DFT results

[r2SCAN with HSE06 band edges] B1 MgO, palladium in an interstitial position (remark: a lower state may be missing): most positive stable charge state = 3 e, lowest stable charge state = 0.00 e
[B3LYP-D4/C-PCM] In–As bond scission in In(OH)2(H2O)-AsH2, a molecular model of InAs, via acidic hydrolysis with H3O⁺ in water, hydrolysis in 1 M etchant with 3 extra explicit solvent waters (remark: this method missed its lab check; the metal has fewer neighbors than in many solids, so may react far more easily than its film; the metal may hold too few waters; ωB97M-V's barriers on metals are below measured ones): rise in G at 25 °C evaluated between the same two points as the ωB97M-V barrier = 93.7 kJ mol⁻¹
[a collision-limit estimate on CCSD(T)//PBE0-D3(BJ)] gas-phase reaction La(SH)3 → La(SH)2 + SH (remark: not checked against measurements): log₁₀ of the upper-bound high-pressure-limit rate coefficient in s⁻¹ at 200 °C = -24.4, log₁₀ of the upper-bound high-pressure-limit rate coefficient in s⁻¹ at 300 °C = -16.9, log₁₀ of the upper-bound high-pressure-limit rate coefficient in s⁻¹ at 400 °C = -11.7
[LAK] C15 YIr2 (space group No. 227), r²SCAN geometry: vF (Fermi-surface average) = 3.12 ×10⁵ m/s
[CCSD(T)//ωB97X-D3(BJ)] electron-impact fragmentation of PbOF gas into the cation PbO⁺ and the atomic anion F⁻ (remark: not checked against measurements): thermodynamic threshold (T = 0 K) = 8.60 eV
[HSE06-D3(BJ)//r2SCAN+rVV10] α-cristobalite SiO2(101) with 4.9 Q3 silanols (single Si-OH) per nm², reaction O-Zr(NEtMe)3* + NH3 → O-Zr(NH2)(NEtMe)2* + HNEtMe (co-reactant's ligand exchange; following O-H* + Zr(NEtMe)4 → O-Zr(NEtMe)3* + HNEtMe; the grafted Zr is bonded to one O and one OH of the surface), 1.63 nm² surface cell (remark: r2SCAN+rVV10 missed its lab check on barriers; a lower path may exist): transition-state energy relative to the adsorbed state = 0.56 eV, ETS − E(separated reactants) = -0.20 eV, ΔE‡_rev (referenced to an intermediate) = 0.30 eV, overall activation energy, largest rise from any state to a later one, with desorption included = 1.21 eV
[r2SCAN + a wind-force scattering model] Rh (space group No. 225), hop of a single Al impurity into an adjacent Rh vacancy, jump vector (0, 0.5, 0.5) in fractional coordinates, jump length 2.69 Å (remark: this method missed its lab check; its sign is often wrong in transition metals): K (= Z*w·ρ, j ∥ jump direction, negative along the electron flow) = 50 uOhm cm
[r2SCAN+rVV10] polar orthorhombic (Pca21) Hf0.75Zr0.25O2 with uncompensated vacancies on 3.12% of the O sites, stress-free, one quasi-random Hf24Zr8O62 cell: volume per cation site = 33.17 Å³, average anion off-centring along the polar direction, relative to the fluorite sites = 0.300 Å